Simulation summary

Task: estimate the TASK on r2SCAN+rVV10 geometries result for a ferroelectric o-phase (Pca21) Hf0.5Zr0.5O2 (001) layer between two grounded W (110) contacts (8 cation planes thick, ordered alloy, bcc W strained to fit the film, abrupt single-domain model, polarization counted from cubic fluorite, with 1/2 O removed and 1/2 F added for each outermost cation at its top interface, polarized away from the top interface) (remark: not checked against measurements).
Answer: shift of the top interface's electron barrier from the stoichiometric interface's -0.26 eV